Computed values

1. KIrS2 [R-3m], (11-20) surface, 5.6 Å film: r2SCAN+D3(BJ) work function 3.54 eV
2. Hf5SnSb2 [C2/c], In substituting for Sn, 1 in 4: r2SCAN substitution energy 0.10 eV
3. AgAlSSe [I2₁2₁2₁, no. 24], Zn_{Al}, substitution level 1/8: DD-RSH-CAM (remark: doubtful) net spin moment of the cell 0.500 μB, largest spin moment on one atom 0.137 μB
4. Zr3Ti2NbN6 [P3m1], C substituting for N (site 3 of 6), 4.17% C: HSE06 density of states within about 0.4 eV of the Fermi level 0.293 states/eV per atom
5. Hg₂STe₂Zn [I-4m2, no. 119], (100) slab, 8.7 Å thin film: mBEEF electron affinity 4.61 eV
6. Ag2CdGeS4 [Pmn21], Si substituting for Ge, 1 in 4: PBEsol substitution energy -0.95 eV
7. MgSeTe₃Zn₃ [Cm, no. 8], (010) slab, 6.4 Å thin film: BEEF-vdW ionization potential 5.77 eV
8. CoRhScSn [Pmmm, no. 47]: r2SCAN+rVV10 volume 15.7 Å³ per atom
9. Cu₂Si₂Zr [I4/mmm, no. 139], (100) slab, 5.6 Å thin film: HSE06 (remark: doubtful) density of states within about 0.2 eV of the Fermi level 0.213 states/eV per atom
10. Mg2SeTe [R-3m]: SCAN calculated band gap 0.96 eV
11. La2C2O, (010) film, about 9 Å thick (on the ordered crystal's own axes), with N for the outermost C: BLYP work function 1.19 eV
12. Zn6S5Se [P31m], (10-10) surface, 17.2 Å film: r2SCAN electron affinity 3.41 eV
13. Au4ZnGe [Fddd], (010) surface, 11.3 Å film: PBEsol density of states within about 0.2 eV of the Fermi level 0.422 states/eV per atom
14. InSbSTe2 [Pm], sheet, 1 layer: LDA (remark: doubtful: it includes the strain energy of another functional's geometry) formation energy -0.22 eV per atom
15. Ge₂NbSi₄W₂ [Fmm2, no. 42], Mn_{Nb}, substitution level 1/4: r2SCAN+rVV10 density of states within about 0.4 eV of the Fermi level 0.214 states/eV per atom
16. OsBr4 [Cmmm], Fe substituting for Os, 1 in 6: SevenNet-l3i5 (machine-learned potential) (remark: doubtful: it includes the strain energy of another functional's geometry) substitution energy -1.11 eV
17. PbSnSTe [Cm], (010) surface, 10.7 Å film: r2SCAN electron affinity 3.88 eV
18. In3BAs2Sb2 [Cm], (010) surface, 8.4 Å film: r2SCAN ionization potential 4.92 eV
19. A15 Nb3Al [Pm-3n], Lu substituting for Nb, 4.17% Lu: MVS density of states within about 0.4 eV of the Fermi level 1.079 states/eV per atom
20. Cr8Co [I4/mmm], (110) surface, 11.9 Å film: SevenNet-l3i5 (machine-learned potential) surface energy 3.47 J/m²
21. Mg3Zn3S4Se2 [Cm]: HSE06 lattice constant a 14.72 Å, lattice constant b 3.988 Å, lattice constant c 9.480 Å
22. LiNbO3-type ZnTiO3 [R3c], As substituting for O, 1 in 24: HSE06 lattice constant c 14.01 Å, mean distance from the doped site to its 4 nearest neighbours 2.417 Å, change in volume per atom 5.726 %
23. Hf₄PtS₁₀ [C2/m, no. 12], 2D form, 2 layers thick: vdW-DF-C09 mean electron effective mass 0.66 electron masses
24. PbSe [P6₃/mmc, no. 194], (10-10) slab, 10.9 Å thin film: r2SCAN+rVV10 ionization potential 4.70 eV
25. BiS₂Sc [C2/c, no. 15], (010) slab, 7.3 Å thin film: r2SCAN mean distance to the nearest neighbour 2.548 Å, distance between the film's outermost nuclei 5.736 Å, shortest distance between two atoms 2.428 Å
26. AgCu₂PS₄ [Pmn2₁, no. 31], I_{S} (site 2 of 3), substitution level 1/16: HISS calculated widest gap near the Fermi level 1.328 eV, calculated gap between filled and empty levels 1.328 eV, net spin moment of the cell 1 μB, largest spin moment on one atom 0.259 μB
27. MnTa₃ [P4/mmm, no. 123]: r2SCAN+SOC density of states within about 0.4 eV of the Fermi level 0.674 states/eV per atom
28. Co₅CuNi₅ [Cm, no. 8]: r2SCAN net magnetic moment 1.13 μB per atom
29. ordered Sn₀.₁₂₅Ge₀.₄₃₇₅Si₀.₄₃₇₅ [Pm, no. 6], P_{Sn} (next to 3 Ge and 1 Si), substitution level 1/4: GFN1-xTB (tight binding) calculated gap between filled and empty levels 0.000 eV
30. C₅OZr₆ [C2/m, no. 12]: HSE06 density of states within about 0.4 eV of the Fermi level 0.176 states/eV per atom
31. ClHNiO [P6₃mc, no. 186], (11-20) slab, 6.6 Å thin film: r2SCAN+rVV10 calculated band gap 1.95 eV
32. Ir₂O₆Sr [P-31m, no. 162]: HSE06 largest spin moment on one atom 1.081 μB